Simulation summary

formula; system; functional; remark; in-plane (⊥ c) lattice thermal conductivity at room temperature [W/mK]; phonon thermal conductivity parallel to the c-axis at room temperature [W/mK]
4H-silicon carbide; fluorine interstitial defect, 4H host, 1×10²⁰ defects per cm³ in charge state +1, scattering by free electrons and holes omitted; r²SCAN + T-matrix and Boltzmann transport; "this method missed its lab check on dopants that give free carriers; the defect's scattering is probably a little low; rough, as an atom is too loosely held to be harmonic"; 261; 221